DFT results

## gaseous tantalum pentaiodide (TaI5), I atom (bonded to Ta; I-Ta 2.71 Å; one of 2 alike), in the isolated-molecule limit
PBEsol ΔSCF on r2SCAN+rVV10 geometries results
remark: its lab check passed, but lacked some of these elements
vacuum-referenced I 3d5/2 core-level binding energy calibrated against one experimental peak: 625.71 eV
I 3d5/2 binding energy shift relative to I bonded to H in gas-phase HI: -1.85 eV

## gaseous ZnEt2(PMe3)⁻, doublet, in loosely held pieces, anion of: diethyl(trimethylphosphine)zinc
ωB97X-D3(BJ) results
remark: the ion is at best metastable
ZPE: 6.570 eV

## breaking of the Ge–H bond in GeH3-H by aqueous HF2⁻, extra explicit H2O: 3, etchant: 1 mol/L, pathway: direct, no adduct
PBE0-D3(BJ)/SMD//B3LYP-D4 results
remark: this method missed its lab check
relative Gibbs energy of the pre-reactive complex (25 °C, separated reactants as zero): 26.2 kJ mol⁻¹
Gibbs free energy of activation for Ge–F bond formation, Ge–H bond cleavage and H transfer at 25 °C relative to the separated reactants: 124.8 kJ mol⁻¹
ΔG_PC relative to isolated reactants (T = 25 °C): 26.6 kJ mol⁻¹

## InGaZnO4 with an amorphous structure, O atom (neighbours Zn at 1.86 Å (which has 3 O), In at 2.04 Å (5 O), In at 2.10 Å (5 O); 3.3 Å from the defect) at an O vacancy (charge +2; the missing O was bonded to 2 In and 1 Ga; nearest metals In at 2.3 Å, Ga at 2.9 Å, In at 3.0 Å, Ga at 3.7 Å and Ga at 3.8 Å), broadening = 1 eV, energy calibrated to expt. ZnO peak
r2SCAN with half a core hole results
remark: not checked against measurements; a learned potential made the glass
maximum cross-section σ_max of the 1st of 4 O K-edge absorption peaks: 0.85 Mb
σ_peak (O K-edge, 2nd of 4 peaks): 0.88 Mb
O K-edge XANES peak cross-section (peak 3 of 4): 0.95 Mb
O K-edge XAS intensity at the top of peak 4 of 4 (as a cross section): 0.46 Mb

## gas-phase reaction WCl6 → WCl5 + Cl
CCSD(T)//PBE0-D3(BJ) results
remark: spin-orbit coupling is treated only roughly
bond dissociation energy at 298 K (as an enthalpy): 196.3 kJ mol⁻¹

## hydroxylated m-HfO2(-111) with 2.3 terminal and 2.3 bridging OH groups per nm², gain peak (mostly the umbrella of CH3 bonded to Si) in the infrared difference spectrum (after less before, reacting groups only, field normal to the surface, 20 cm-1 line width) of the step O-H* + SiMe2(NMe2)2 → O-SiMe2(NMe2)* + HNMe2, 1.3 nm² surface cell
r2SCAN+rVV10 results
remark: not checked against measurements; the product may have lower forms
increase in infrared intensity per cell (equivalent single line of the same height): 32 km/mol

## the gas-phase reaction Si(CH3)3(NHSi(CH3)3) + Si(OH)(OSiH3)3 → Si(CH3)3(OSi(OSiH3)3) + Si(CH3)3(NH2), second reactant: a molecular model of a lone silanol; surface modeled: silica
ωB97M-V//ωB97X-D3(BJ) results
remark: not checked against measurements
H(products) − H(reactants) at 298 K: -60.7 kJ mol⁻¹
Gibbs free energy change for the reaction at 100 °C and 1 bar: -56.4 kJ mol⁻¹
Gibbs free energy change for the reaction at 200 °C and 1 bar: -55.1 kJ mol⁻¹
Gibbs free energy change for the reaction at 300 °C and 1 bar: -53.8 kJ mol⁻¹
Gibbs free energy change for the reaction at 400 °C and 1 bar: -52.5 kJ mol⁻¹

## gaseous MoCp(NO), name: (cyclopentadienyl)(nitrosyl)molybdenum
B2GP-PLYP-D3(BJ)//ωB97X-D3(BJ) results
remark: not checked against measurements; a ground state's spin is unsure
VIE: 6.58 eV
ionization energy (adiabatic): 6.39 eV

## two-atom system of uncharged Sc and Ti in free space, collision: head-on, energy: CM frame, electronic state: lowest found
scalar-relativistic r2SCAN results
remark: not checked against measurements
classical turning point at 1000 eV: 0.4857 angstrom
classical turning point at 3000 eV: 0.3246 angstrom

## bare InP(110), reaction Be (adatom) + In (top layer) → Be (top layer) + In (adatom) (an adatom's exchange into the top layer), 1.47 nm² supercell
transition-state theory on r2SCAN+rVV10 results
remark: not checked against measurements
log10 of the rate coefficient for crossing the barrier, in s⁻¹, at 400 °C: 9.8
log10 of the rate coefficient for crossing the barrier, in s⁻¹, at 550 °C: 10.3
log10 of the rate coefficient for crossing the barrier, in s⁻¹, at 700 °C: 10.7

## reaction 6 AlH3(N(CH3)3)(g) + 1/2 [ScCl3]2(g) → Al3Sc(s) + 3 AlCl(g) + 6 N(CH3)3(g) + 9 H2(g)
RPBE//rev-vdW-DF2 results
remark: this method missed its lab check, putting depositions too far uphill
reaction energy (electronic): 3.20 eV
ΔG at 200 °C with each gas at 1 bar: -4.09 eV
ΔG at 300 °C with each gas at 1 bar: -5.49 eV
ΔG at 400 °C with each gas at 1 bar: -6.91 eV

## NbOI2-type NbOCl2 monolayer, at +2% strain along the metal-oxygen chain axis with the other axis held, relaxed from a polar start
r2SCAN+rVV10 results
remark: not checked against measurements
2D stress along the metal-oxygen chain axis (positive if tensile): 1.98 N/m
2D stress along the halogen-bridged axis (positive if tensile): 0.11 N/m

## two-atom system of uncharged Cd and Hf in free space, zero of energy at infinitely separated atoms, lowest electronic state obtained
scalar-relativistic PBE0 results
remark: not checked against measurements; lacks spin-orbit coupling, which matters here
interaction potential at an internuclear distance of 1.1 Å: 160.7 eV
interaction potential at an internuclear distance of 1.2 Å: 104.9 eV
interaction potential at an internuclear distance of 1.3 Å: 69.46 eV
interaction potential at an internuclear distance of 1.4 Å: 46.45 eV
interaction potential at an internuclear distance of 1.5 Å: 31.41 eV
interaction potential at an internuclear distance of 1.6 Å: 21.46 eV

## two-atom system of uncharged Zn and Xe in free space, collision: head-on, energy: CM frame, electronic state: lowest found
scalar-relativistic MP2 results
remark: not checked against measurements
classical turning point at 1 eV: 2.584 angstrom
classical turning point at 3 eV: 2.169 angstrom
classical turning point at 10 eV: 1.763 angstrom
classical turning point at 30 eV: 1.444 angstrom
classical turning point at 100 eV: 1.133 angstrom
classical turning point at 300 eV: 0.891 angstrom

## gas-phase DEA channel AlH2(NCO) + e⁻ → AlH2 + NCO⁻
CCSD(T)//ωB97X-D3(BJ) results
remark: not checked against measurements
minimum energy thermochemically required for the reaction at 0 K: 1.78 eV

## In-Ga-Zn oxide (amorphous, 10:1:1 metal atomic ratio), In atom (bonded to 6 O; 2.61 Å from the defect) at interstitial H (charge -1; as a hydroxyl; nearest metals Zn at 2.5 Å, In at 2.6 Å, In at 2.6 Å, In at 3.0 Å and In at 3.3 Å)
r2SCAN meta-GGA results
remark: not checked against measurements; a learned potential made the glass; it may ionize in a larger cell; metals trap two of the electrons, and in HSE06 such forms are almost never as stable as charge +1; without the cell's charged background, about 0.2 eV higher per unit of positive charge; with the core hole its sign may differ
In 1s XPS binding energy shift (initial-state approximation) referenced to the mean of all In sites in the defect-free film: 0.08 eV
In 1s BE shift (initial state only, same atom, defective minus pristine): 0.39 eV

## COS adsorbed on H-terminated Si(100)-(2×1) with one H per dimer atom, non-dissociative adsorption, θ = 0.85 nm⁻²
RPBE-D3//r2SCAN+rVV10 results
remark: not checked against measurements; at best metastable, as a reacted form is lower in r2SCAN+rVV10
E_ad (negative values indicate attraction to the surface): -0.17 eV

## amorphous TiO2 surface bearing 4.1 OH groups per nm², reaction Mo(PhEt)2 → Mo(PhEt)* + PhEt (Mo(PhEt)2 = bis(ethylbenzene)molybdenum), surface cell area 1.46 nm²
HSE06-D3(BJ)//r2SCAN+rVV10 results
remark: not checked against measurements; one patch of a glass that a learned potential made
reaction energy from the separated reactants to the separated products: -0.15 eV

## the gas-phase ligand exchange SiH2Cl2 + Zn(C2H5)2 → SiHCl2CH2CH3 + ZnH(C2H5)
transition-state theory with Eckart tunneling on CCSD(T)//ωB97X-D3(BJ) results
remark: not checked against measurements; its basis overbinds saddles with such heavy atoms, so the barrier is probably too low
log10 of the high-pressure-limit rate constant (cm³ molecule⁻¹ s⁻¹) at 100 °C: -29.7
log10 of the high-pressure-limit rate constant (cm³ molecule⁻¹ s⁻¹) at 200 °C: -26.7
log10 of the high-pressure-limit rate constant (cm³ molecule⁻¹ s⁻¹) at 300 °C: -24.8
log10 of the high-pressure-limit rate constant (cm³ molecule⁻¹ s⁻¹) at 400 °C: -23.3

## 4H-SiC (P63mc, No. 186), N interstitial next to the H interstitial (N_i–H_i), 4H polytype, charge +1, Cs symmetry, atom: the defect's H, with 1 C as neighbours
r2SCAN meta-GGA results
on-site IFC along the stiffest principal axis (rest of the lattice fixed): 31.1 eV/Å²
intermediate principal value of the onsite force-constant tensor Φ_ii (all other atoms clamped): 8.05 eV/Å²
on-site IFC (softest axis, other atoms fixed): 4.25 eV/Å²
harmonic zero-point energy difference (H minus D): 97 meV

## α-Ti, Zn-vacancy complex (V_Ti–Zn_Ti), in the lowest-energy configuration along its migration path
RPBE results
local magnetic moment on the solute atom: 0.0 Bohr magnetons
change in total magnetic moment due to the defect: 0.0 Bohr magnetons

## amorphous Si3N4, reaction Si-N + H2S → Si-SH + H-N of one molecule with one Si-N bond, lowest found in a search over such bonds
r2SCAN on r2SCAN+rVV10 geometries results
remark: the same calculation in r2SCAN+rVV10 missed its lab check on reaction energies; a learned potential made the glass; the attacked bond doesn't fully break
reaction energy relative to the gas-phase molecule and the pristine glass (negative = exothermic): 0.82 eV

## alpha-quartz SiO2, oxygen divacancy (V_O–V_O), charge -1, spin 1/2, about C2 symmetry, nucleus: O with 2 Si at 1.60 to 1.68 Å, 3.83 Å from the atom with the most spin, mean of 2 alike
HSE06 hybrid DFT results
isotropic ¹⁷O HFCC: -47.4 MHz
uniaxial hyperfine constant b of the oxygen-17 nucleus (A∥ = a + 2b): -7.07 MHz
quadrupolar coupling constant χ of oxygen-17: -4.92 MHz
asymmetry parameter η: 0.31
N↑ − N↓ in the atom's Voronoi cell: 0.049 electrons
s-orbital spin population in the atom's PAW sphere: 0.005 electrons

## gas-phase reaction GaEt3(OH2) → GaEt3 + H2O
a collision-limit estimate on ωB97M-V//PBE0-D3(BJ) results
remark: not checked against measurements
log10 of an upper bound on the high-pressure rate constant in s⁻¹ at 200 °C: 12.6